First-principles data

- wurtzite AlN in P63mc, Mo on Al's site, charge +1, spin 1, about C3v symmetry, nucleus: Al with 4 N at 1.86 to 1.92 Å, 3.0 Å from the atom with the most spin, mean of 3 alike: DD-PBE0 on HSE06 geometries ²⁷Al nuclear quadrupole coupling constant (NQCC) 5.97 MHz, net unpaired spin inside the atomic Voronoi polyhedron 0.010 electrons